First-principles data

| compound | symmetry | functional | remark | result |
|---|---|---|---|---|
| O6Ta2V | P42/mnm | r2SCAN+DMFT at 600 K | - | share of one kind of magnetic ion in the states at the poorer edge of the gap by DMFT 7 % |
| Cd2Hg2Se5Zn | I-4m2 | G0W0 with the Wannier-Mott model (from r2SCAN) | with the binding by the Wannier-Mott model | theoretical optical gap by G0W0 and the Bethe-Salpeter equation 0.71 eV; energy of the lowest direct exciton by G0W0 and the Bethe-Salpeter equation 0.71 eV |
| GeN2Zn | I-42d | derived from DFT (r2SCAN) | - | band gap of the r2SCAN run from which G0W0 starts 2.00 eV |
| La3O6Y | R-3 | hybrid DFT (HSE06) | - | energy of formation -3.58 eV per atom |
| AuScO2 | P63/mmc | hybrid DFT (HSE06) | - | theoretical band gap 3.01 eV |
| CsOPS2 | Pnna | hybrid DFT (HSE06) | - | theoretical least direct gap 4.69 eV |
| Li2S | P63/mmc | hybrid DFT (HSE06) | - | theoretical band gap 4.67 eV |
| N6Sc5Y | C2/m | hybrid DFT (HSE06) | - | theoretical least direct gap 1.85 eV |